DFT results

Calculations on CdCu (Pm3̄m) ((001)-plane biaxial strain: +1.5%, cell clamped out of plane) with PBEsol yield a lowest optical phonon at the zone centre (negative if imaginary) of 155.0 cm⁻¹.

With r2SCAN, we obtain for N₃Sc₂Y (P3̄m1) a density of 4.884 g/cm³ and a mean distance to the nearest neighbour of 2.307 Å.